Computed values

Q: What does r²SCAN give for trigonal SrMg<sub>2</sub>O<sub>3</sub> (space group #164)?
A: The crystallographic density D<sub>x</sub> is 4.38 g/cm3, the decomposition energy ΔE<sub>d</sub> (compound minus competing phases) is 205 meV atom⁻¹ and the cohesive energy is 5.06 eV/atom.

Task: estimate the r²SCAN+rVV10 result for rhombohedral BiAlO<sub>3</sub> (space group #161).
Answer: crystallographic density D<sub>x</sub> 8.59 g/cm3 and cohesive energy 5.29 eV/atom
When BiAlO3 (R3c) is measured, the density is 8.201 g/cm³ (perovskite, from unit-cell volume).

Q: What does r²SCAN give for trigonal Tl<sub>3</sub>Te<sub>2</sub> (space group #164)?
A: The crystallographic density D<sub>x</sub> is 7.83 g/cm3, the decomposition energy ΔE<sub>d</sub> (compound minus competing phases) is 56 meV atom⁻¹, the cohesive energy is 2.44 eV/atom and the density of states at the Fermi level is 0.46 per eV per atom.

Task: estimate the r²SCAN+rVV10 result for cubic pyrochlore scandium digermanate.
Answer: crystallographic density D<sub>x</sub> 5.22 g/cm3, decomposition energy ΔE<sub>d</sub> (compound minus competing phases) -29 meV atom⁻¹ and cohesive energy 6.14 eV/atom

Task: estimate the r²SCAN result for orthorhombic Hf<sub>6</sub>Zr<sub>3</sub>O (space group #36).
Answer: crystallographic density D<sub>x</sub> 10.92 g/cm3, decomposition energy ΔE<sub>d</sub> (compound minus competing phases) 21 meV atom⁻¹, cohesive energy 6.40 eV/atom and density of states at the Fermi level 0.51 per eV per atom

Q: What does r²SCAN give for cubic Li<sub>4</sub>EuIn (space group #216)?
A: The crystallographic density D<sub>x</sub> is 3.77 g/cm3, the decomposition energy ΔE<sub>d</sub> (compound minus competing phases) is 16 meV atom⁻¹, the cohesive energy is 2.03 eV/atom and the density of states at the Fermi level is 0.41 per eV per atom.

Task: estimate the r²SCAN result for triclinic Y<sub>11</sub>TcF<sub>36</sub> (space group #1).
Answer: crystallographic density D<sub>x</sub> 5.31 g/cm3, decomposition energy ΔE<sub>d</sub> (compound minus competing phases) 53 meV atom⁻¹ and cohesive energy 5.98 eV/atom

Task: estimate the r²SCAN result for hexagonal SmPtP (space group #187).
Answer: crystallographic density D<sub>x</sub> 10.52 g/cm3, decomposition energy ΔE<sub>d</sub> (compound minus competing phases) -86 meV atom⁻¹ and density of states at the Fermi level 0.43 per eV per atom

Task: estimate the r²SCAN result for cubic tricalcium dinitride.
Answer: crystallographic density D<sub>x</sub> 2.66 g/cm3, decomposition energy ΔE<sub>d</sub> (compound minus competing phases) -63 meV atom⁻¹ and cohesive energy 4.12 eV/atom
Measurements on it find a density of 2.56 g/cm³ (X-ray density).

Q: What does GGA-PBEsol give for tetragonal LiEr<sub>3</sub>Ir<sub>2</sub> (space group #123)?
A: The crystallographic density D<sub>x</sub> is 11.84 g/cm3, the decomposition energy ΔE<sub>d</sub> (compound minus competing phases) is 122 meV atom⁻¹ and the density of states at the Fermi level is 0.70 per eV per atom.

Task: estimate the r²SCAN result for triclinic CuZn<sub>3</sub>InS<sub>5</sub> (space group #1).
Answer: crystallographic density D<sub>x</sub> 4.39 g/cm3, decomposition energy ΔE<sub>d</sub> (compound minus competing phases) 11 meV atom⁻¹ and cohesive energy 3.37 eV/atom

Q: What does r²SCAN+rVV10 give for tetragonal Ca<sub>8</sub>P<sub>5</sub>Se (space group #82)?
A: The crystallographic density D<sub>x</sub> is 2.79 g/cm3, the decomposition energy ΔE<sub>d</sub> (compound minus competing phases) is 23 meV atom⁻¹, the cohesive energy is 4.19 eV/atom and the density of states at the Fermi level is 0.47 per eV per atom.

Q: What does r²SCAN give for orthorhombic ScTi<sub>3</sub>N<sub>4</sub> (space group #65)?
A: The crystallographic density D<sub>x</sub> is 5.14 g/cm3, the decomposition energy ΔE<sub>d</sub> (compound minus competing phases) is 11 meV atom⁻¹, the cohesive energy is 6.65 eV/atom and the density of states at the Fermi level is 0.38 per eV per atom.

Task: estimate the r²SCAN result for orthorhombic ordered Hf<sub>0.5</sub>Zr<sub>1.5</sub>N (space group #38).
Answer: crystallographic density D<sub>x</sub> 8.33 g/cm3, decomposition energy ΔE<sub>d</sub> (compound minus competing phases) 3 meV atom⁻¹, cohesive energy 6.87 eV/atom and density of states at the Fermi level 0.42 per eV per atom

Q: What does r²SCAN give for tetragonal Mo<sub>5</sub>GeB<sub>2</sub> (space group #140)?
A: The crystallographic density D<sub>x</sub> is 9.27 g/cm3, the decomposition energy ΔE<sub>d</sub> (compound minus competing phases) is 25 meV atom⁻¹, the cohesive energy is 5.85 eV/atom and the density of states at the Fermi level is 0.59 per eV per atom.

Task: estimate the r²SCAN result for orthorhombic Cu<sub>8</sub>Hg<sub>3</sub>Ge<sub>4</sub>OsTe<sub>8</sub>S<sub>8</sub> (space group #44).
Answer: crystallographic density D<sub>x</sub> 6.28 g/cm3, decomposition energy ΔE<sub>d</sub> (compound minus competing phases) 138 meV atom⁻¹, cohesive energy 3.21 eV/atom and density of states at the Fermi level 0.14 per eV per atom